r2SCAN meta-GGA run on Bi-doped Cu Σ5 (310)[001] symmetric tilt grain boundary (fcc), substituting for Cu 1.1 Å from the boundary plane, one solute atom per 0.81 nm² (remark: this method missed its lab check) finished: energy of the segregated solute minus that of the solute on a substitutional site in bulk Cu = -0.87 eV
r2SCAN meta-GGA run on interfacial Co in the Cu(111)/Ti-TiN(111) coincidence interface (Ti-terminated TiN), substituting on the most compressed Cu site, one solute atom per 0.66 nm², matched at 4:3 surface cells, rotated by 30°, TiN strained by -2.4% and -2.4% (remark: not checked against measurements; an idealized interface, with no sites tried inside the TiN) finished: energy of the segregated solute minus that of the solute on a substitutional site in bulk Cu = -0.01 eV
r2SCAN meta-GGA run on cobalt at the coincidence-site-lattice interface between copper (111) and tantalum-terminated rock-salt TaN(111), one solute atom per 0.72 nm², matched at 13:9 surface cells, rotated by 13.9°, TaN strained by -2.3% and -2.3% (remark: not checked against measurements; an idealized interface, with no sites tried inside the TaN; the partner has distorted) finished: E_seg at the most favorable segregation site, relative to a substitutional site in bulk Cu (negative if bound) = -0.28 eV
r2SCAN meta-GGA run on P segregant at the coincidence interface between Cu(111) and β-Si₃N₄(0001), substituting on the most compressed Cu site, one solute atom per 0.50 nm², matched at 9:1 surface cells, rotated by 0°, Si3N4 strained by -0.3% and -0.3% (remark: not checked against measurements; an idealized interface, with no sites tried inside the Si3N4) finished: energy of the segregated solute minus that of the solute on a substitutional site in bulk Cu = -0.10 eV